rev-vdW-DF2 gives H_ad on the Al-terminated RuAl(100) slab already carrying 13.0 F adatoms per nm² (lateral cell area: 1.07 nm²) (remark: the surface itself rearranges) a shortest H–Ru bond length between adsorbate and surface of 1.63 angstrom.

r2SCAN+rVV10 predicts that SiH$_{3}$(NiPr$_{2}$) on the bare ruthenium (0001) surface (non-dissociative adsorption, θ = 0.99 nm⁻²) (remark: at best metastable, as a reacted form is lower in r2SCAN+rVV10) has a shortest bond from adsorbate H to surface Ru of 1.97 angstrom, a maximum change in C–H bond length upon adsorption of 0.073 angstrom, a maximum change in C–N bond length upon adsorption of -0.032 angstrom and a maximum change in Si–N bond length upon adsorption of 0.029 angstrom.